Computed values

compound & symmetry & system & theory & remark & result \\
\hline
monoclinic HfO2 & P21/c & N on O's site next to Sn on Hf's site, in its lowest form at each charge & DFT-r2SCAN & not checked against measurements & relaxation volume (charge +2, Fermi level at the valence band top) 2.6 Å³; relaxation volume (charge +2, Fermi level at the conduction band bottom) 4.4 Å³ \\
rutile germanium oxide & - & Si$_{Ge}$-As$_{Ge}$, in its lowest form at each charge & DFT-HSE06 & not checked against measurements & relaxation volume (charge -1, Fermi level at the valence band top) 5.8 Å³; relaxation volume (charge -1, Fermi level at the conduction band bottom) -2.6 Å³; slope of the formation energy with tensile biaxial strain in the (001) plane (charge -1, Fermi level at the valence band top) -80 meV/%; slope of the formation energy with tensile strain under uniaxial stress along [100] (charge -1, Fermi level at the valence band top) -22 meV/% \\
zinc-blende ZnS & F-43m & Na on Zn's site next to a vacancy of S, in its lowest form at each charge & DD-r2SCAN & not checked against measurements & relaxation volume (charge -1, Fermi level at the valence band top) -14.8 Å³; relaxation volume (charge -1, Fermi level at the conduction band bottom) -24.7 Å³; slope of the formation energy with tensile biaxial strain in the (001) plane (charge -1, Fermi level at the valence band top) 59 meV/%; slope of the formation energy with tensile strain under uniaxial stress along [110] (charge -1, Fermi level at the valence band top, minimum over orientations) 8 meV/%; slope of the formation energy with tensile strain under uniaxial stress along [110] (charge -1, Fermi level at the valence band top, maximum over orientations) 52 meV/% \\
zinc-blende InP & F-43m & Sn on In's site, in its lowest form at each charge & DFT-HSE06 & - & relaxation volume (charge +1, Fermi level at the valence band top) 1.4 Å³; relaxation volume (charge +1, Fermi level at the conduction band bottom) 15.6 Å³; slope of the formation energy with tensile biaxial strain in the (001) plane (charge +1, Fermi level at the valence band top) -6 meV/%; slope of the formation energy with tensile strain under uniaxial stress along [110] (charge +1, Fermi level at the valence band top) -3 meV/% \\
α-aluminium oxide & - & Y$_{Al}$-Hf$_{Al}$, in its lowest form at each charge & DD-r2SCAN & not checked against measurements & relaxation volume (charge -1, Fermi level at the valence band top) 28.4 Å³; relaxation volume (charge -1, Fermi level at the conduction band bottom) 20.4 Å³; slope of the formation energy with tensile biaxial strain in the (001) plane (charge -1, Fermi level at the valence band top) -856 meV/%; slope of the formation energy with tensile strain under uniaxial stress along [100] (charge -1, Fermi level at the valence band top, minimum over orientations) -346 meV/%; slope of the formation energy with tensile strain under uniaxial stress along [100] (charge -1, Fermi level at the valence band top, maximum over orientations) -267 meV/% \\
baddeleyite (zirconium oxide) & - & Si$_{Zr}$-N$_{O}$, in its lowest form at each charge & DFT-r2SCAN & not checked against measurements & relaxation volume (charge -1, Fermi level at the valence band top) 5.5 Å³; relaxation volume (charge -1, Fermi level at the conduction band bottom) 5.4 Å³; slope of the formation energy with tensile biaxial strain in the (001) plane (charge -1, Fermi level at the valence band top) 88 meV/%; slope of the formation energy with tensile strain under uniaxial stress along [100] (charge -1, Fermi level at the valence band top) -36 meV/% \\
CuAu-I ordered InGaAs$_{2}$ & P$\bar{4}$m2, tetragonal & point defect Sc$_{Ga}$, an ordered alloy, in its lowest form at each charge & DFT-r2SCAN & not checked against measurements & relaxation volume (charge 0) 11.4 Å³; slope of the formation energy with tensile biaxial strain in the (001) plane (charge 0) -73 meV/%; slope of the formation energy with tensile strain under uniaxial stress along [100] of the tetragonal cell (charge 0) -36 meV/% \\
ZrSi$_{2}$ (zirconium disilicide) & Cmcm, orthorhombic & point defect C$_{i}$, another low site, C next to 3 Si and 2 Zr, 1.83 Å from the nearest ideal Si site & DFT-r2SCAN & rough, from a coarse k-mesh & relaxation volume 11.8 Å³ \\
RuSi (ruthenium monosilicide) & Pm$\bar{3}$m, cubic & I$_{i}$ migration, at rest I takes a site of Si and pushes that atom out, at the highest saddle for diffusion in three dimensions, I next to 6 Si and 6 Ru, host Si displaced off the lattice sites & DFT-r2SCAN & rough, from a coarse k-mesh & relaxation volume 41.1 Å³ \\
MgO & Fm-3m & Na on Mg's site next to Na on Mg's site, in its lowest form at each charge & DD-r2SCAN & not checked against measurements & relaxation volume (charge -1, Fermi level at the valence band top) 11.1 Å³; relaxation volume (charge -1, Fermi level at the conduction band bottom) 0.7 Å³ \\
β-gallia & C2/m, monoclinic & H$_{i}$-Zn$_{Ga}$, in its lowest form at each charge & DD-r2SCAN & not checked against measurements & relaxation volume (charge 0) 4.8 Å³; slope of the formation energy with tensile biaxial strain in the (001) plane (charge 0) -51 meV/%; slope of the formation energy with tensile strain under uniaxial stress along [100] (charge 0) -18 meV/% \\
TaN (tantalum(III) nitride) & P$\bar{6}$2m, hexagonal & point defect He$_{i}$, most stable site, He next to 4 Ta and 6 N & DFT-r2SCAN & rough, from a coarse k-mesh & relaxation volume 4.5 Å³ \\
wurtzite beryllium monoxide & - & point defect Ge$_{i}$, in the lowest form on its migration path & DFT-PBEsol & a rival form or path lies close; not checked against measurements & relaxation volume (charge 0) 24.7 Å³ \\
wurtzite aluminium nitride & P6$_{3}$mc, hexagonal & Zr$_{Al}$-Y$_{Al}$, in its lowest form at each charge & DD-r2SCAN & not checked against measurements & relaxation volume (charge 0) 21.9 Å³; slope of the formation energy with tensile biaxial strain in the (001) plane (charge 0) -622 meV/%; slope of the formation energy with tensile strain under uniaxial stress along [100] (charge 0, minimum over orientations) -242 meV/%; slope of the formation energy with tensile strain under uniaxial stress along [100] (charge 0, maximum over orientations) -211 meV/% \\
V$_{2}$AlC (vanadium aluminium carbide) & P6$_{3}$/mmc, hexagonal & O trapped at a vacancy of C, O next to 6 V & DFT-r2SCAN & rough, from a coarse k-mesh & relaxation volume -1.4 Å³ \\
HfZrO$_{4}$ (hafnium zirconate) & Pc, monoclinic & Y$_{Hf}$-Sc$_{Hf}$, an ordered alloy, in its lowest form at each charge & DD-r2SCAN & the pair may not be bound; not checked against measurements & relaxation volume (charge -2, Fermi level at the valence band top) 8.7 Å³; relaxation volume (charge -2, Fermi level at the conduction band bottom) 4.4 Å³; slope of the formation energy with tensile biaxial strain in the (001) plane (charge -2, Fermi level at the valence band top) -142 meV/%; slope of the formation energy with tensile strain under uniaxial stress along [100] (charge -2, Fermi level at the valence band top) 8 meV/% \\